## Ge3Si2C [P3m1, No. 156], under biaxial strain of -0.5% in the (0001) plane
AM05 results
density of states within about 0.2 eV of the Fermi level: 0.095 states/eV per atom
energy relative to the unstrained cell: 0.607 meV/atom
mean in-plane stress, positive in tension: -1.014 GPa